DFT results

With r2SCAN+rVV10, we obtain for a rhombohedral S2 Sb3(101̄4) slab (space group R3̄m) an electron work function of 4.69 eV.
With r2SCAN+U, we obtain for Lu24Cu7TiO48 (space group P1) a bulk elastic modulus of 160 GPa.
With HSE06, we obtain for RbCaH3 (space group Pm-3m) a calculated energy band gap of 4.45 eV.
With RPBE, we obtain for the (111) surface of TiZnAl2 (space group P4/mmm) a hydrogen adsorption energy calculated with the RPBE functional of -0.42 eV, an E_ads of OH (RPBE) of -1.049 eV and a difference in adsorption energy (H minus OH) calculated with the RPBE functional of 0.63 eV.
Calculations on monoclinic S5 V1 (space group C2/c) with r2SCAN+rVV10 yield a ΔHf of -0.47 eV per atom.
With the study of adsorption in HSE06+D4 (starting from r2SCAN's structures), we obtain for a trigonal Mg2 O3 V1(101̄2) slab (space group P3̄m1) an E_ads of OH (HSE06+D4) of -1.11 eV.
With r2SCANh, we obtain for monoclinic ordered Cu₂ZnSn₀.₈₇₅Si₀.₁₂₅S₄ (space group Cm) a theoretical density of 4.53 g/cm^3 and a formation energy with respect to competing phases of 9 meV/atom.
With HSE06 with spin-orbit coupling where it matters, averaged at 300 K, over all directions, we obtain for cubic ordered AlSb₀.₂₅As₀.₇₅ (space group P4̄3m) a direction-averaged hole mass from HSE06 of 0.49 m_e.